We ran BEEF-vdW on rev-vdW-DF2 geometries on an ordered monolayer of the sulfonic acid C18H38O3S (R-SO3H → RSO3* + H*, R = octadecyl, H* on a surface anion) on pristine GaN(10-10) (3.04 × 10¹⁴ molecules/cm², 1 per cell) (remark: this kind of calculation missed its lab check; such changes were mostly too negative) and found that its change in work function on coating (the step in the vacuum level, with no band bending) is -0.34 eV.